First-principles data

With PW91, we obtain for a 2D slab of beta-H2NiO2 (2L) a largest on-site spin moment of 1.628 μB.
Calculations on cubic Ca3GeN (Pm-3m, No. 221) with PET-OMat-S (machine-learned potential) yield a longitudinal wave speed cL in a polycrystal of 5.795 km/s, a transverse wave speed cT in a polycrystalline solid of 3.479 km/s and an elastic-constant Debye temperature TD of 406.2 K.
Calculations on a monoclinic NbAsP(100) slab (C2/m, No. 12) (film thickness 16.1 Å) with GGA-PBE yield an E_surf of 1.48 J/m².
With optB88-vdW, we obtain for Ag substituting for Ni in Hf2PtNiGe2 (P-4m2) (1 in 4) (remark: doubtful) a total spin magnetic moment of the cell of 0.185 μB and a largest on-site spin moment of 0.017 μB.
Calculations on orthorhombic TiHf2C3 (Immm, No. 71) with SevenNet-l3i5 (machine-learned potential) yield a bulk modulus of 240 GPa.
With RPBE+D3, we obtain for a 2D slab of monoclinic antimony tribromide (SbBr3) (C2/m, No. 12) (2L) an electron affinity (EA) of 3.82 eV.
With Stillinger-Weber (force field), we obtain for orthorhombic ZnCdSe2 (Pmc2_1, No. 26) a V/N of 25.1 Å^3/atom.
Calculations on cubic NbTa (Pm-3m, No. 221) with WC yield a density of states within about 0.2 eV of the Fermi energy of 1.448 states/eV per atom and a ⟨vF⟩ of 5.439 10⁵ m/s.